DFT results

According to r²SCAN, Na2Dy2B2TeO10 (P21/c) has an average self-force constant of Na of 43 N/m, an average self-force constant of Dy of 262 N/m, an average self-force constant of B of 622 N/m, an average self-force constant of Te of 765 N/m and an average self-force constant of O of 288 N/m.
At the r²SCAN level, CuGaSe2 (P3m1) shows an average self-force constant of Cu of 73 N/m, an average self-force constant of Ga of 126 N/m and an average self-force constant of Se of 130 N/m.
According to r²SCAN, Cd3(BO3)2 (Pnnm) has an average self-force constant of Cd of 141 N/m, an average self-force constant of B of 574 N/m and an average self-force constant of O of 292 N/m.
According to r²SCAN, CuZrF6 (P-1) has an average self-force constant of Cu of 225 N/m, an average self-force constant of Zr of 455 N/m and an average self-force constant of F of 120 N/m.
At the r2SCAN+U level, KMnPO3F3 (P21/c) shows an average self-force constant of K of 38 N/m, an average self-force constant of Mn of 377 N/m, an average self-force constant of P of 1036 N/m, an average self-force constant of O of 364 N/m and an average self-force constant of F of 152 N/m.
At the r²SCAN level, Ca2OsO6 (P42/mnm) shows an average self-force constant of Ca of 132 N/m, an average self-force constant of Os of 848 N/m and an average self-force constant of O of 224 N/m.
According to r2SCAN+rVV10, mixed-valence perovskite CsAuI3 has an average self-force constant of Cs of 12 N/m, an average self-force constant of Au of 126 N/m and an average self-force constant of I of 56 N/m.
According to r2SCAN+rVV10, HgCd2Te3 (Cmc21) has an average self-force constant of Hg of 62 N/m, an average self-force constant of Cd of 76 N/m and an average self-force constant of Te of 104 N/m.